{"formula": "AlTh2", "sg": "I4/mcm", "case": "(101) surface, d_slab = 11.2 Å", "xc": "r2SCAN+SOC", "remark": "doubtful: it includes the strain energy of another functional's geometry", "γ_surf [J/m2]": 1.34}
{"formula": "zinc-blende AlAs", "sg": "F-43m", "case": "(110) surface, 18.1 Å film", "experimental value": "AlAs (zincblende, F-43m): electron affinity = 3.5 eV (298 K)", "xc": "DFT-PBE", "E_vac − E_CBM [eV]": 4.26}
{"formula": "TiSeTe", "sg": "P3m1", "case": "sheet, 2 layers", "xc": "DFT (LDA)", "cleavage energy [J/m2]": 0.28}
{"formula": "NiFe2", "sg": "Immm", "case": "Al_Ni, 1 in every 9 substituted", "xc": "DFT-PBEsol", "density of states N(E) averaged over approximately EF ± 0.4 eV [states/eV per atom]": 1.048, "spin polarisation near the Fermi level [%]": -33.07, "net spin magnetisation per cell [Bohr magnetons]": 49.63, "largest atomic spin magnetic moment [Bohr magnetons]": 2.545}